Simulation summary

BaY2SnOS [P4/nmm] by r2SCAN+rVV10 → surface energy for the energetically favored orientation and termination 0.39 J/m^2, electron work function for the energetically most favorable surface orientation and termination 1.75 eV
L12 Ni3Pd(100) slab by r²SCAN → surface formation energy 2.21 J/m^2